Computed values

Calculations on the aqueous cleavage of the Si-Si bond of SiH(OSiH3)(SiH3)-SiH3 (a cluster model of silicon's native oxide) by OH⁻ with N(CH3)4⁺ (3 further explicit waters, etchant at 1 mol/L, its parts already together, associative path) with PBE0-D3(BJ)/SMD//B3LYP-D4 (remark: this method missed its lab check; rough, as its top isn't a saddle) yield a Gibbs energy barrier at 25 °C (largest rise from the reactants or any minimum reached first) of 27.5 kJ/mol and a log10 of the Eyring rate per bond in s⁻¹ (25 °C, 1 mol/L of preassociated etchant) of 8.0. Calculations on the aqueous cleavage of the Si-Si bond of Si(OH)3-SiH(SiH3)2 (a cluster model of silicon) by OH⁻ (3 further explicit waters, etchant at 1 mol/L, associative path) with LC-ωPBE-D3(BJ)/SMD//B3LYP-D4 (remark: this method missed its lab check) yield a Gibbs energy barrier at 25 °C (largest rise from the reactants or any minimum reached first) of 52.8 kJ/mol and a log10 of the Eyring rate per bond in s⁻¹ (25 °C, 1 mol/L of etchant) of 3.5. With ωB97M-V/SMD//B3LYP-D4, we obtain for the breaking of the Si-C bond in a cluster model of SiC or SiCO, Si(OH)$_3$-CH$_2$SiH$_3$, by H2O in the aqueous phase (6 further explicit waters, in pure water, a second alternative to the lowest path found, direct path with no adduct) (remark: this method missed its lab check) a Gibbs energy barrier at 25 °C (largest rise from the reactants or any minimum reached first) of 197.0 kJ/mol. With LC-ωPBE-D3(BJ)/SMD//B3LYP-D4, we obtain for F⁻-mediated splitting of Ge(SiH$_3$)(OH)F-SiH$_3$ (SiGe model cluster) at its Ge–Si bond under aqueous conditions (3 additional explicit water molecules, 1 M etchant, associative pathway, not the lowest path found) (remark: this method missed its lab check; rough, as a constrained structure stands in for a saddle; ωB97M-V's barriers for Ge and SiGe are far above those from measured etch rates) a Gibbs energy barrier at 25 °C (largest rise from the reactants or any minimum reached first) of 149.1 kJ/mol. With PBE0-D3(BJ)/SMD//B3LYP-D4, we obtain for the aqueous cleavage of the Si-O bond of Si(OH)3-OH by water (helped by NH4⁺) (3 additional explicit H₂O, etchant at 1 mol L⁻¹, associative reaction path) (remark: this method missed its lab check) a Gibbs energy barrier at 25 °C (largest rise from the reactants or any minimum reached first) of 85.7 kJ/mol and a log10 of the Eyring rate per bond in s⁻¹ (25 °C, 1 mol/L of etchant) of -2.2. With r2SCAN-D4/SMD//B3LYP-D4, we obtain for H$_2$O$_2$ oxidation of the Si-Si bond in SiH$_3$-SiH$_3$, a cluster model of silicon, in water (with 6 extra water molecules treated explicitly, 1 mol L⁻¹ etchant, oxidation via a multistep mechanism) (remark: this method missed its lab check) a Gibbs energy barrier at 25 °C (largest rise from the reactants or any minimum reached first) of 86.7 kJ/mol and a log10 of the Eyring rate per bond in s⁻¹ (25 °C, 1 mol/L of etchant) of -2.4. Calculations on the aqueous cleavage of the Si-Sb bond of SiH2(OH)-SbH2 (a cluster model of antimony-doped silicon) by HF with H3O⁺ (extra explicit H2O: 3, etchant: 1 mol/L, preassociated, mechanism: associative) with ωB97M-V/C-PCM//B3LYP-D4 (remark: this method missed its lab check) yield a Gibbs energy barrier at 25 °C (largest rise from the reactants or any minimum reached first) of 86.6 kJ/mol and a log10 of the Eyring rate per bond in s⁻¹ (25 °C, 1 mol/L of preassociated etchant) of -2.4. Calculations on aqueous Si-O scission with H$_3$PO$_4$ as the etching species (SiF$_3$-OGe(OH)$_3$ cluster for SiGe oxide) (3 additional explicit water molecules, 1 M etchant, associative pathway, not the lowest path found) with LC-ωPBE-D3(BJ)/SMD//B3LYP-D4 (remark: this method missed its lab check) yield a Gibbs energy barrier at 25 °C (largest rise from the reactants or any minimum reached first) of 61.2 kJ/mol.